Relaxed structures from a DFT study of an O vacancy near the interface of HfO2 on GaN(0001)

They can include metastable forms and reference structures, such as a clean host or a free molecule. Learned potentials proposed many of the starting structures, and made any amorphous part.

A reaction's end (Ga75H5Hf36N75O72, charge +1), relaxed in r2SCAN:
263
Lattice="11.4785 0 0 -0.4415 11.47 0 0.3635 -0.1144 23.3649" pbc="T T T"
N 6.717 0.415 0.09
N 8.937 2.592 0.06
N 5.782 3.356 0.068
N 2.563 3.974 0.104
N 10.977 4.72 0.134
N 4.892 6.37 0.1
N 1.832 7.022 0.141
N 10.249 7.871 0.089
N 0.992 10.251 0.099
N 0.571 1.585 0.16
N 6.998 8.63 0.198
N 4.162 9.337 0.206
N 8.011 5.63 0.262
N 9.327 10.922 0.327
N 3.665 0.971 0.359
Ga 4.375 4.554 0.717
Ga 0.553 8.429 0.705
Ga 8.813 9.074 0.729
Ga 8.481 0.838 0.793
Ga 10.724 2.904 0.806
Ga 7.546 3.781 0.782
Ga 1.259 5.256 0.806
Ga 9.835 6.104 0.827
Ga 5.839 10.073 0.845
Ga 2.794 10.587 0.763
Ga 5.389 1.613 0.885
Ga 2.244 2.196 0.893
Ga 6.633 6.852 0.941
Ga 3.554 7.595 0.893
Ga -0.337 11.382 0.984
N 4.448 4.562 2.716
N 0.516 8.384 2.706
N 8.886 9.127 2.726
N 8.472 0.755 2.757
N 5.381 1.531 2.812
N 2.27 2.249 2.827
N 10.679 2.994 2.777
N 7.579 3.806 2.753
N 1.36 5.307 2.764
N 9.781 6.091 2.778
N 6.668 6.843 2.845
N 3.582 7.608 2.817
N 5.829 9.966 2.798
N 2.732 10.658 2.756
N -0.371 11.409 2.879
Ga 6.717 0.263 3.436
Ga 3.609 0.97 3.413
Ga 8.906 2.527 3.416
Ga 5.803 3.326 3.402
Ga 2.7 4.049 3.41
Ga 11.087 4.79 3.417
Ga 8.025 5.577 3.435
Ga 4.893 6.321 3.431
Ga 1.799 7.094 3.403
Ga 10.228 7.883 3.387
Ga 7.134 8.654 3.412
Ga 4.059 9.408 3.405
Ga 0.984 10.132 3.427
Ga 9.314 10.905 3.417
Ga 0.506 1.742 3.465
N 6.713 0.228 5.381
N 3.608 0.981 5.365
N 0.504 1.753 5.404
N 8.909 2.517 5.38
N 5.818 3.301 5.359
N 2.712 4.051 5.373
N 11.098 4.802 5.38
N 8.023 5.577 5.39
N 4.918 6.338 5.379
N 1.819 7.095 5.368
N 10.224 7.868 5.359
N 7.138 8.632 5.368
N 4.053 9.39 5.364
N 0.96 10.149 5.383
N 9.334 10.917 5.374
Ga 8.475 0.733 6.027
Ga 5.379 1.503 5.974
Ga 2.278 2.256 5.998
Ga 10.667 3.03 6.049
Ga 7.588 3.789 6.016
Ga 4.484 4.558 6.002
Ga 1.378 5.316 6.023
Ga 9.792 6.087 6.028
Ga 6.688 6.853 6.012
Ga 3.588 7.612 6.001
Ga 0.502 8.369 6.017
Ga 8.9 9.135 6.017
Ga 5.817 9.905 5.998
Ga 2.73 10.664 5.996
Ga 11.105 11.431 6.006
N 5.394 1.486 7.918
N 2.281 2.253 7.949
N 2.731 10.665 7.946
N 11.552 -0.019 7.964
N 8.484 0.721 7.99
N 10.68 3.031 8.018
N 7.606 3.778 7.978
N 4.502 4.553 7.95
N 1.377 5.312 7.997
N 9.792 6.078 7.999
N 6.687 6.854 7.977
N 3.586 7.606 7.968
N 0.499 8.37 7.977
N 8.902 9.137 7.974
N 5.815 9.892 7.951
Ga 3.63 0.989 8.54
Ga 6.7 0.202 8.568
Ga 0.527 1.754 8.645
Ga 8.929 2.499 8.64
Ga 5.825 3.26 8.553
Ga 2.735 4.034 8.553
Ga 8.016 5.579 8.601
Ga 4.916 6.338 8.6
Ga 1.822 7.101 8.611
Ga 10.209 7.867 8.641
Ga 7.141 8.641 8.627
Ga 4.052 9.392 8.584
Ga 0.955 10.171 8.559
Ga 9.37 10.906 8.624
Ga 11.095 4.804 8.698
N 6.709 0.174 10.519
N 3.671 0.993 10.472
N 5.835 3.241 10.494
N 2.77 4.023 10.494
N 4.039 9.397 10.547
N 0.958 10.18 10.496
N 0.57 1.762 10.626
N 8.925 2.47 10.638
N 7.994 5.573 10.562
N 4.891 6.337 10.577
N 1.804 7.099 10.604
N 10.2 7.879 10.599
N 7.132 8.652 10.588
N 9.397 10.903 10.59
N 11.1 4.808 10.715
Ga 8.461 0.639 11.098
Ga 2.386 2.25 11.118
Ga 7.573 3.774 11.078
Ga 4.525 4.51 11.123
Ga 1.46 5.256 11.14
Ga 0.478 8.439 11.117
Ga 2.721 10.704 11.077
Ga 11.595 -0.04 11.226
Ga 5.423 1.468 11.164
Ga 6.681 6.876 11.156
Ga 3.572 7.638 11.181
Ga 5.784 9.907 11.221
Ga 9.731 6.118 11.291
Ga 8.892 9.141 11.346
Ga 10.698 2.992 11.471
H 8.827 9.277 12.897
O 2.533 11.022 12.869
O 5.473 1.219 12.982
O 2.588 2.361 13.029
O 7.547 3.69 12.991
O 4.769 4.193 12.964
O 2.076 5.262 12.953
O 6.4 6.882 13.006
O 0.636 8.636 13
O 0.34 0.037 13.107
O 8.323 0.53 13.058
O 9.291 6.392 13.053
O 3.39 7.89 13.074
O 5.669 9.879 13.107
Hf 8.798 2.336 13.791
Hf 0.754 1.861 13.926
Hf 1.55 7.05 13.87
Hf 3.957 0.845 14.142
Hf 6.361 5.08 14.07
H 10.365 4.164 14.198
Hf 5.111 8.013 14.196
Hf 1.267 10.18 14.335
Hf 3.303 4.324 14.36
Hf 6.818 10.968 14.498
O 4.668 6.062 14.629
O 9.55 4.123 14.734
O 11.437 6.023 14.666
Hf 9.444 6.389 14.98
O 6.816 8.952 15.013
O 1.864 0.804 15.139
O 1.413 3.44 15.112
O 10.49 1.767 15.166
O 3.133 10.515 15.179
O 2.396 5.922 15.43
O 5.679 0.434 15.54
O 7.869 2.013 15.496
O 3.939 2.5 15.468
O 7.509 6.082 15.51
O 1.503 8.298 15.467
O 5.931 4.089 15.777
O -0.135 10.165 15.786
O 8.49 10.817 15.809
O 4.288 8.423 16.131
O 9.675 8.045 16.194
Hf 0.668 4.962 16.307
Hf 10.727 0.198 16.608
Hf 5.985 2.262 16.733
Hf 7.859 8.995 16.714
Hf 9.334 3.125 16.809
O 9.868 5.293 16.807
Hf 4.221 10.435 16.884
Hf 2.969 7.165 16.982
Hf 2.517 2.21 17.063
Hf -0.002 8.621 17.212
O 6.228 10.181 17.187
O 2.417 4.333 17.314
O 4.643 5.9 17.304
Hf 6.672 5.485 17.417
O 0.81 1.227 17.51
O 11.32 3.621 17.549
O 0.661 6.606 17.488
O 7.543 3.503 17.557
O 3.542 0.531 17.728
O 6.97 7.518 17.823
O 9.764 1.498 17.927
O 2.009 8.923 17.88
O 4.418 2.845 18.105
O 10.579 10.245 18.157
O 6.115 0.939 18.351
O 8.182 9.629 18.706
Hf 3.803 4.764 18.785
Hf 10.322 5.64 18.811
O 8.361 5.797 18.85
O 4.402 9.876 18.87
O 3.03 6.735 19.037
O 10.377 7.685 19.073
Hf 11.509 2.302 19.173
O 5.841 4.86 19.232
Hf 6.369 10.603 19.22
O 2.075 2.76 19.293
O 10.073 3.754 19.63
Hf 4.329 1.154 19.661
Hf 7.906 7.612 19.715
Hf 2.837 8.935 19.729
Hf 9.64 10.509 19.964
O 11.403 0.587 20.263
O 6.418 8.916 20.428
O 2.352 10.728 20.388
O 8.363 0.209 20.451
O 5.548 2.524 20.693
O 5.715 0.085 20.776
O 1.342 5.133 20.764
O 1.335 7.903 20.845
O 3.884 4.718 20.937
O 10.046 5.931 21.045
O 9.03 8.76 21.003
O 3.993 7.917 21.108
Hf 6.138 4.442 21.151
O 6.885 6.473 21.165
O 11.16 9.888 21.232
O 2.951 1.52 21.299
O 11.649 2.853 21.279
O 7.924 3.455 21.261
Hf 10.825 7.839 21.306
Hf 2.108 3.364 21.449
Hf 2.621 6.448 21.446
Hf 7.101 1.393 21.538
Hf 1.428 -0.034 21.62
Hf 9.986 3.953 21.667
Hf 5.768 8.026 22.073
H 8.268 5.754 22.637
H 3.998 0.959 22.706
H 9.785 10.809 22.68

A reaction's end (Ga75H5Hf36N75O72, charge +1), relaxed in r2SCAN:
263
Lattice="11.4785 0 0 -0.4415 11.47 0 0.3635 -0.1144 23.3649" pbc="T T T"
N 6.719 0.42 0.081
N 8.939 2.597 0.051
N 5.784 3.373 0.063
N 2.561 3.98 0.1
N 10.975 4.723 0.121
N 4.891 6.379 0.102
N 1.83 7.028 0.141
N 10.25 7.876 0.099
N 0.995 10.254 0.104
N 0.573 1.59 0.151
N 6.999 8.636 0.203
N 4.163 9.344 0.208
N 8.01 5.638 0.262
N 9.328 10.926 0.325
N 3.665 0.978 0.355
Ga 4.372 4.564 0.716
Ga 0.555 8.434 0.714
Ga 8.813 9.079 0.733
Ga 8.482 0.842 0.788
Ga 10.724 2.908 0.799
Ga 7.549 3.788 0.778
Ga 1.256 5.261 0.801
Ga 9.834 6.105 0.824
Ga 5.839 10.079 0.846
Ga 2.796 10.594 0.766
Ga 5.391 1.623 0.871
Ga 2.244 2.201 0.89
Ga 6.631 6.858 0.942
Ga 3.555 7.602 0.893
Ga -0.338 11.388 0.979
N 7.575 3.809 2.748
N 4.442 4.566 2.715
N 0.512 8.386 2.711
N 8.881 9.129 2.728
N 8.467 0.757 2.752
N 5.377 1.535 2.802
N 2.265 2.252 2.823
N 10.675 2.996 2.771
N 1.354 5.31 2.76
N 9.777 6.092 2.775
N 6.664 6.847 2.846
N 3.576 7.612 2.817
N 5.823 9.97 2.798
N 2.727 10.661 2.757
N -0.376 11.412 2.876
Ga 6.71 0.267 3.432
Ga 3.606 0.974 3.408
Ga 8.902 2.53 3.41
Ga 5.797 3.329 3.398
Ga 2.694 4.052 3.407
Ga 11.082 4.791 3.414
Ga 8.02 5.58 3.434
Ga 4.887 6.325 3.431
Ga 1.795 7.095 3.404
Ga 10.222 7.884 3.387
Ga 7.127 8.657 3.414
Ga 4.054 9.411 3.407
Ga 0.979 10.135 3.428
Ga 9.309 10.907 3.416
Ga 0.5 1.744 3.462
N 6.701 0.229 5.375
N 3.598 0.98 5.361
N 0.494 1.751 5.402
N 8.9 2.518 5.373
N 5.807 3.3 5.355
N 2.702 4.052 5.37
N 11.089 4.802 5.377
N 8.013 5.579 5.388
N 4.908 6.341 5.379
N 1.811 7.093 5.369
N 10.214 7.865 5.358
N 7.127 8.634 5.37
N 4.045 9.39 5.365
N 0.949 10.147 5.385
N 9.323 10.916 5.374
Ga 8.461 0.735 6.02
Ga 5.369 1.502 5.973
Ga 2.269 2.256 5.992
Ga 10.656 3.03 6.044
Ga 7.578 3.789 6.012
Ga 4.473 4.559 5.997
Ga 1.368 5.314 6.025
Ga 9.783 6.084 6.028
Ga 6.678 6.855 6.012
Ga 3.578 7.613 6.005
Ga 0.491 8.364 6.016
Ga 8.889 9.132 6.017
Ga 5.807 9.908 6.002
Ga 2.722 10.662 5.994
Ga 11.093 11.43 6.004
N 5.378 1.481 7.916
N 2.269 2.252 7.943
N 4.486 4.554 7.943
N 2.717 10.659 7.944
N 11.534 -0.027 7.967
N 8.462 0.721 7.978
N 10.667 3.029 8.012
N 7.591 3.775 7.971
N 1.364 5.307 8
N 9.781 6.07 7.998
N 6.673 6.856 7.978
N 3.572 7.608 7.973
N 0.483 8.357 7.978
N 8.888 9.127 7.976
N 5.8 9.896 7.957
Ga 3.613 0.983 8.536
Ga 5.807 3.259 8.542
Ga 0.941 10.155 8.543
Ga 6.686 0.204 8.583
Ga 0.514 1.756 8.627
Ga 8.914 2.494 8.636
Ga 2.724 4.032 8.554
Ga 8.001 5.576 8.595
Ga 4.901 6.337 8.6
Ga 1.811 7.093 8.618
Ga 10.193 7.855 8.646
Ga 7.122 8.644 8.634
Ga 4.04 9.393 8.598
Ga 9.335 10.905 8.608
Ga 11.083 4.797 8.706
N 6.692 0.184 10.536
N 3.643 0.98 10.466
N 5.809 3.239 10.476
N 2.76 4.014 10.495
N 0.935 10.155 10.487
N 0.554 1.751 10.617
N 8.912 2.468 10.619
N 7.974 5.57 10.55
N 4.874 6.339 10.573
N 1.792 7.087 10.615
N 10.18 7.853 10.61
N 7.11 8.663 10.597
N 4.024 9.402 10.565
N 9.351 10.901 10.573
N 11.09 4.791 10.726
Ga 11.561 -0.048 11.097
Ga 8.436 0.656 11.148
Ga 2.369 2.242 11.115
Ga 7.551 3.764 11.055
Ga 4.516 4.512 11.127
Ga 6.665 6.877 11.142
Ga 0.458 8.414 11.128
Ga 2.694 10.697 11.085
Ga 5.392 1.474 11.154
Ga 1.453 5.241 11.155
Ga 3.561 7.638 11.194
Ga 9.706 6.086 11.308
Ga 8.874 9.13 11.332
Ga 5.768 9.926 11.268
Ga 10.667 2.973 11.488
O 7.5 3.683 12.944
H 8.896 9.273 12.888
O 2.357 11.059 12.856
O 5.36 1.244 12.966
O 2.542 2.358 13.02
O 4.8 4.225 12.962
O 2.108 5.242 12.966
O 6.403 6.915 12.99
O 0.62 8.598 13.012
O 11.552 -0.052 13.085
O 8.359 0.549 13.099
O 9.235 6.264 13.079
O 3.385 7.9 13.085
O 5.638 9.934 13.142
H 10.213 11.137 13.336
Hf 8.77 2.443 13.876
Hf 1.558 7.009 13.87
Hf 0.731 2.017 13.986
Hf 3.881 0.849 14.139
Hf 6.429 5.122 14.07
Hf 5.142 8.063 14.181
Hf 3.397 4.36 14.393
Hf 1.275 10.101 14.376
O 4.7 6.075 14.621
Hf 6.865 11.069 14.628
O 11.454 5.997 14.688
O 1.729 0.739 15.045
O 9.159 4.068 14.975
Hf 9.45 6.188 15.002
O 6.839 8.991 14.987
O 1.449 3.449 15.136
O 10.48 1.795 15.2
O 3.094 10.502 15.173
O 2.421 5.922 15.44
O 5.571 0.437 15.54
O 7.759 1.752 15.481
O 3.891 2.497 15.483
O 1.526 8.268 15.477
O 7.46 6.221 15.56
O 5.939 4.078 15.729
O 11.304 10.096 15.758
O 8.572 10.753 15.82
O 4.309 8.437 16.117
O 9.688 7.93 16.235
Hf 0.694 4.967 16.343
Hf 10.783 0.19 16.626
Hf 5.984 2.248 16.706
Hf 7.877 8.905 16.666
Hf 9.377 3.147 16.86
O 9.984 5.248 16.885
Hf 4.225 10.443 16.867
Hf 2.997 7.18 16.978
Hf 2.52 2.252 17.146
O 6.265 10.227 17.114
Hf -0.015 8.587 17.214
O 2.448 4.372 17.346
O 4.669 5.899 17.296
Hf 6.682 5.498 17.418
O 0.877 1.143 17.546
O 7.541 3.499 17.521
O 11.428 3.491 17.472
O 0.691 6.597 17.538
O 3.565 0.544 17.734
O 6.917 7.541 17.87
O 2.03 8.925 17.869
O 9.803 1.434 17.956
O 4.427 2.86 18.129
O 10.619 10.226 18.157
O 6.133 0.949 18.346
O 8.2 9.61 18.673
Hf 3.841 4.792 18.801
O 8.399 5.844 18.825
O 4.439 9.86 18.84
Hf 10.366 5.7 18.863
O 3.074 6.759 19.037
O 10.426 7.727 19.107
Hf 11.51 2.266 19.165
O 5.872 4.874 19.246
Hf 6.398 10.605 19.169
O 2.078 2.742 19.285
O 10.1 3.766 19.568
Hf 4.357 1.157 19.659
Hf 7.893 7.633 19.721
Hf 2.862 8.941 19.715
Hf 9.657 10.498 19.945
O 11.422 0.574 20.28
O 8.384 0.202 20.429
O 6.429 8.949 20.44
O 2.384 10.73 20.392
O 5.57 2.523 20.699
O 1.368 5.138 20.735
O 5.741 0.079 20.752
O 1.352 7.908 20.842
O 3.904 4.721 20.947
O 9.039 8.768 21.005
O 10.073 5.93 21.05
O 4.003 7.924 21.113
O 7.947 3.456 21.245
Hf 6.153 4.439 21.168
O 6.891 6.485 21.171
O 11.174 9.89 21.24
O 2.964 1.531 21.295
O 11.65 2.86 21.257
Hf 10.842 7.862 21.323
Hf 2.115 3.369 21.443
Hf 2.633 6.459 21.449
Hf 7.122 1.374 21.519
Hf 1.451 -0.038 21.62
Hf 9.993 3.948 21.643
Hf 5.776 8.042 22.073
H 8.272 5.763 22.636
H 3.995 0.966 22.703
H 9.784 10.811 22.677

A reaction's end (Ga75H5Hf36N75O72, charge +1), relaxed in r2SCAN:
263
Lattice="11.4785 0 0 -0.4415 11.47 0 0.3635 -0.1144 23.3649" pbc="T T T"
N 6.72 0.422 0.074
N 8.942 2.606 0.055
N 5.781 3.382 0.067
N 2.559 3.981 0.106
N 10.978 4.727 0.121
N 4.888 6.383 0.116
N 1.832 7.029 0.143
N 10.25 7.878 0.099
N 0.995 10.257 0.102
N 0.572 1.597 0.151
N 7.001 8.639 0.206
N 4.165 9.346 0.213
N 8.011 5.642 0.264
N 9.328 10.929 0.323
N 3.669 0.982 0.356
Ga 4.37 4.569 0.72
Ga 0.555 8.434 0.708
Ga 8.816 9.081 0.731
Ga 8.484 0.85 0.778
Ga 10.724 2.918 0.796
Ga 7.55 3.792 0.777
Ga 1.256 5.265 0.803
Ga 9.837 6.107 0.821
Ga 5.843 10.083 0.846
Ga 2.797 10.598 0.76
Ga 5.396 1.629 0.866
Ga 2.246 2.204 0.889
Ga 6.633 6.861 0.944
Ga 3.552 7.604 0.898
Ga -0.337 11.393 0.977
N 8.474 0.763 2.746
N 4.45 4.57 2.717
N 0.517 8.387 2.708
N 8.888 9.132 2.727
N 5.389 1.54 2.798
N 2.274 2.254 2.825
N 10.682 3 2.774
N 7.582 3.814 2.75
N 1.358 5.314 2.762
N 9.783 6.096 2.777
N 6.671 6.851 2.849
N 3.581 7.616 2.822
N 5.832 9.975 2.799
N 2.736 10.663 2.751
N -0.369 11.415 2.875
Ga 6.722 0.272 3.43
Ga 3.62 0.973 3.397
Ga 8.909 2.533 3.409
Ga 5.806 3.333 3.397
Ga 2.701 4.058 3.4
Ga 11.087 4.795 3.414
Ga 8.027 5.584 3.435
Ga 4.895 6.329 3.431
Ga 1.8 7.098 3.405
Ga 10.228 7.888 3.386
Ga 7.136 8.662 3.414
Ga 4.063 9.415 3.405
Ga 0.989 10.135 3.416
Ga 9.311 10.912 3.407
Ga 0.508 1.748 3.458
N 3.623 0.977 5.348
N 6.722 0.234 5.376
N 0.511 1.751 5.404
N 8.913 2.522 5.377
N 5.821 3.305 5.356
N 2.716 4.062 5.362
N 11.098 4.805 5.382
N 8.024 5.583 5.392
N 4.921 6.346 5.378
N 1.82 7.095 5.372
N 10.222 7.872 5.362
N 7.139 8.64 5.372
N 4.059 9.395 5.364
N 0.967 10.143 5.371
N 9.328 10.92 5.365
Ga 8.478 0.741 6.03
Ga 5.39 1.504 5.969
Ga 2.303 2.26 5.957
Ga 10.669 3.033 6.039
Ga 7.592 3.794 6.015
Ga 4.487 4.565 5.993
Ga 1.378 5.316 6.023
Ga 9.791 6.09 6.029
Ga 6.688 6.862 6.012
Ga 3.589 7.618 6
Ga 0.503 8.367 6.016
Ga 8.899 9.141 6.021
Ga 5.82 9.916 6.003
Ga 2.735 10.665 5.989
Ga 11.103 11.414 5.973
N 5.41 1.485 7.912
N 2.325 2.255 7.902
N 4.501 4.561 7.94
N 2.731 10.662 7.94
N 11.107 11.412 7.927
N 8.492 0.736 7.996
N 10.704 3.015 8.024
N 7.613 3.782 7.978
N 1.372 5.305 8.004
N 9.79 6.074 8.006
N 6.684 6.867 7.978
N 3.583 7.613 7.967
N 0.494 8.36 7.978
N 8.9 9.145 7.984
N 5.817 9.909 7.958
Ga 3.65 0.981 8.528
Ga 0.582 1.703 8.489
Ga 5.822 3.264 8.538
Ga 2.739 4.034 8.546
Ga 6.715 0.212 8.595
Ga 8.005 5.586 8.599
Ga 4.912 6.346 8.596
Ga 1.823 7.097 8.611
Ga 10.202 7.868 8.642
Ga 7.134 8.655 8.639
Ga 4.057 9.397 8.594
Ga 0.958 10.155 8.553
Ga 9.362 10.918 8.635
Ga 8.94 2.509 8.658
Ga 11.089 4.798 8.7
N 6.728 0.198 10.548
N 3.69 0.977 10.456
N 0.729 1.627 10.477
N 5.798 3.248 10.471
N 2.76 4.025 10.489
N 0.952 10.171 10.492
H 11.547 2.39 10.569
N 7.963 5.589 10.556
N 4.874 6.35 10.567
N 1.794 7.093 10.601
N 10.181 7.896 10.607
N 7.119 8.679 10.598
N 4.042 9.403 10.556
N 9.378 10.94 10.605
N 8.921 2.522 10.653
N 11.073 4.835 10.746
Ga 2.462 2.25 11.129
Ga 7.51 3.788 11.076
Ga 4.519 4.532 11.131
Ga 6.654 6.901 11.15
Ga 0.474 8.43 11.115
Ga 2.719 10.7 11.082
Ga 8.461 0.686 11.201
Ga 5.423 1.477 11.169
Ga 1.461 5.258 11.163
Ga 3.561 7.647 11.19
Ga 11.138 11.394 11.235
Ga 9.669 6.175 11.31
Ga 5.778 9.939 11.276
Ga 8.872 9.172 11.354
Ga 10.356 3.343 11.786
H 8.861 9.249 12.905
O 2.488 11.031 12.862
O 5.378 1.283 12.979
O 2.532 2.372 13.014
O 7.504 3.663 12.961
O 4.807 4.233 12.957
O 2.087 5.261 12.958
O 6.393 6.909 12.992
O 0.611 8.627 12.991
O 0.3 0.119 13.085
O 8.296 0.573 13.132
O 9.214 6.218 13.092
O 3.372 7.878 13.076
O 5.624 9.931 13.146
Hf 1.529 7.04 13.881
Hf 0.722 1.914 13.984
Hf 8.691 2.398 14.017
Hf 6.441 5.122 14.09
Hf 3.913 0.838 14.162
Hf 5.11 8.037 14.188
Hf 1.22 10.177 14.323
Hf 3.364 4.355 14.368
O 4.703 6.05 14.631
Hf 6.829 11.023 14.648
O 11.432 5.982 14.665
Hf 9.434 6.188 15.031
O 6.809 8.965 14.982
O 1.837 0.822 15.128
O 1.476 3.44 15.146
O 9.028 4.083 15.062
O 10.448 1.819 15.213
O 3.045 10.476 15.18
O 2.413 5.931 15.421
O 3.945 2.527 15.486
O 1.449 8.289 15.465
O 5.537 0.403 15.552
O 7.707 1.705 15.573
O 7.444 6.295 15.591
O 6.003 4.091 15.761
O 11.312 10.168 15.77
O 8.525 10.716 15.856
O 4.272 8.4 16.109
O 9.687 7.941 16.238
Hf 0.694 4.95 16.319
Hf 10.69 0.18 16.638
Hf 5.935 2.241 16.733
Hf 7.828 8.839 16.67
O 10.008 5.274 16.887
Hf 4.166 10.4 16.865
Hf 9.35 3.19 16.96
Hf 2.965 7.144 17.001
Hf 2.483 2.233 17.09
O 6.222 10.192 17.104
Hf -0.003 8.611 17.181
O 4.636 5.871 17.303
O 2.428 4.371 17.354
Hf 6.651 5.485 17.429
O 0.832 1.151 17.532
O 11.425 3.514 17.499
O 0.724 6.61 17.497
O 7.508 3.496 17.596
O 3.546 0.543 17.718
O 6.849 7.528 17.91
O 2.052 8.934 17.859
O 9.773 1.449 17.986
O 4.408 2.853 18.134
O 10.594 10.229 18.155
O 6.116 0.939 18.357
O 8.179 9.581 18.665
Hf 3.81 4.764 18.814
O 8.427 5.872 18.804
O 4.422 9.851 18.849
Hf 10.403 5.719 18.866
O 3.06 6.749 19.062
O 10.508 7.732 19.112
Hf 11.511 2.26 19.164
Hf 6.374 10.587 19.153
O 2.08 2.725 19.29
O 5.85 4.885 19.263
O 10.075 3.765 19.547
Hf 4.321 1.149 19.649
Hf 7.858 7.616 19.736
Hf 2.849 8.936 19.722
Hf 9.641 10.483 19.938
O 11.402 0.568 20.285
O 8.365 0.181 20.417
O 2.36 10.737 20.371
O 6.414 8.951 20.456
O 5.715 0.067 20.746
O 5.547 2.514 20.7
O 1.362 5.134 20.718
O 1.355 7.914 20.864
O 3.888 4.705 20.962
O 10.071 5.925 21.046
O 9.032 8.746 20.988
O 3.996 7.922 21.121
O 7.933 3.439 21.241
Hf 6.137 4.42 21.176
O 6.877 6.475 21.186
O 11.155 9.887 21.247
O 2.947 1.524 21.31
O 11.631 2.865 21.251
Hf 10.843 7.86 21.317
Hf 2.1 3.363 21.448
Hf 2.631 6.451 21.445
Hf 7.1 1.349 21.498
Hf 1.436 -0.039 21.615
Hf 9.971 3.944 21.626
Hf 5.764 8.043 22.084
H 8.268 5.768 22.638
H 3.993 0.972 22.704
H 9.791 10.811 22.676
